Simulation summary

We ran DFT-r2SCAN on the S-Li pair (S<sub>O</sub>–Li<sub>Zn</sub>) in O1 Zn1 (in the q = -1 charge state) and found that its mean Bader charge on 2 Zn atoms at 3.9 Å from the defect centre is 1.26 e. We ran r²SCAN on r²SCAN+rVV10 geometries on a surface Zn atom (bonded to 3 O, and to N of the adsorbate; 1.4 Å below the adsorbate-free surface's top heavy atom) beside intact adsorbed Ta(NMe2)5 on bare, unpassivated amorphous InGaZnO<sub>4</sub> (adsorption density 0.86 nm⁻²) (remark: one small patch, and a learned potential made the glass; partly dissociated, with a bond stretched by over 18%; at best metastable, as a reacted form is lower; a bond of the surface opens) and found that its Bader atomic charge q(Zn) in the electronic ground state is 1.25 e and its atoms-in-molecules (AIM) charge on Zn with the core vacancy present and its charge counted is 1.82 e.